{"compound": "amorphous In-Ga-Zn oxide (In:Ga:Zn = 3:1:1)", "system": "O atom (bonded to 3 In and 1 Ga at 2.13 to 2.17 Å), defect-free, quenched sample 1", "method": "HSE06 on r²SCAN geometries", "remark": "such values missed their lab check; a learned potential made the glass", "quadrupole coupling C_Q of ¹⁷O [MHz]": 2.10}